Q: What does r2SCAN meta-GGA give for Mo4Se7S (Cm, No. 8) (remark: doubtful: it includes the strain energy of another functional's geometry)?
A: The formation energy is -0.67 eV/atom.

Q: What does DFT (PBEsol) give for NaLi5TePo2 (Imm2, No. 44)?
A: The calculated band gap is 2.03 eV.

Task: estimate the PET-MAD-S 1.6+D3(BJ) (machine-learned potential) result for Ge3S5Se (Cm, No. 8).
Answer: volume 20.1 Å³/atom

Task: estimate the rigid-ion Morse (force field) result for SrCa3O4 (P-43m, No. 215).
Answer: bulk modulus 69 GPa